PBEsol+DMFT predicts that RuCo$_{4}$Al$_{5}$ (Cmmm) has a largest lasting moment of a d shell in the paramagnet of 0.104 μB, a largest instantaneous moment of a d shell of 1.327 μB and a mass enhancement of the quasiparticles of 1.335.

PBEsol+DMFT gives Ag substituting for Pt in Fe2Pt (Fd-3m) (1 in 8) a largest lasting moment of a d shell in the paramagnet of 2.178 μB and a largest instantaneous moment of a d shell of 2.560 μB.